| Compound | Symmetry | Theory | G [GPa] | Elastic modulus [GPa] | Poisson ratio (ν) | Mass density [g/cm3] | K [GPa] | Universal anisotropy |
|---|---|---|---|---|---|---|---|---|
| CaNiRhGe₂ | I4̄m2 | r2SCAN meta-GGA | 47.3 | 123 | 0.30 | 6.73 | 102 | 0.31 |
| Zr3GeO | Cmcm | r2SCAN meta-GGA | 82.5 | 211 | 0.28 | 7.17 | 157 | 0.52 |